Fe4Li3O8Ti (space group P-1) was studied in PBE+U, where its a equals 5.989 Å, its lattice parameter b equals 6.001 Å and its unit-cell parameter c equals 6.007 Å.